First-principles data

Compound  System  Theory  Remark  C_Q(¹¹⁵In) [MHz]
a-InGaZnO4 (cooling rate 3 K/ps)  In atom (bonded to 5 O; to 6 O without the defect; 2.41 Å from the defect) at an O vacancy holding one H (charge +1; as H on metal; the missing O was bonded to 2 In and 1 Ga; nearest metals Ga at 1.9 Å, In at 2.0 Å, In at 2.4 Å, Ga at 3.3 Å and Zn at 3.4 Å)  HSE06 on r2SCAN geometries  such values missed their lab check, which had only other elements; a learned potential made the glass  -365